DFT results

Within rVV10, Pt2S2SeTe (Pm) is found to have a bulk modulus B0 of 58 GPa. Co3GeSr2 (R-3m) was studied in MACE-MPA-0 (machine-learned potential), where its bulk modulus B0 equals 73 GPa.